1. Be2AlNbO6 (space group R-3): r²SCAN mass of H₂O taken up from ice in the first step relative to the material's initial mass 15.4 %
2. Ti₂SiO₅ (space group I4₁/amd, #141): r²SCAN mass of H₂O taken up from ice in the first step relative to the material's initial mass 3.5 %